DFT results

Formula & Method & Remark & Result \\
\hline
LaOF(001)/Pd(100) interface & r²SCAN+rVV10 & an idealized interface; this method failed its lab check & frozen-ion inverse interfacial capacitance -1.0 m²/F; extra SiO₂-equivalent thickness with electronic screening only -0.3 Å \\
SrMg(110)/InAs(110) interface & r²SCAN+rVV10 & this method failed a lab check: work of separation & interfacial work of separation 1.69 J m-2 \\
B$_6$O(0001)/Nb$_2$O$_5$(100) interface & r²SCAN+rVV10 & - & interfacial work of separation 2.84 J m-2; minimum interfacial distance 1.41 Å; interface dipole barrier -0.09 eV \\
La$_2$Hf$_2$O$_7$(110)/MoO$_3$(100) interface & r²SCAN+rVV10 & - & interfacial work of separation 0.30 J m-2; minimum interfacial distance 2.35 Å; interface dipole barrier -0.87 eV \\